Simulation summary

H₃O⁺-mediated Si–O bond hydrolysis in Si(OH)₂F–OSi(OH)₃ (SiO₂ cluster model) in aqueous solution, 3 additional explicit H₂O, etchant at 1 mol L⁻¹, associative reaction path
functional: DLPNO-CCSD(T)/CBS//B3LYP-D4 plus ωB97M-V/SMD solvation
remark: this method missed its lab check; in ωB97M-V/SMD it lies below a neighboring minimum, so is no barrier from that side; probably too high, as the hydronium must stay beside the bond
Gibbs free energy change from the isolated reactants to the second transition state (hydrogen transfer) at 25 °C: 81.2 kJ/mol
ΔG(TS3, H transfer) vs. separated reactants at 25 °C: 91.0 kJ/mol
ΔG‡ of TS4 (Si–O bond scission) measured from the separated reactants at 25 °C: 83.7 kJ/mol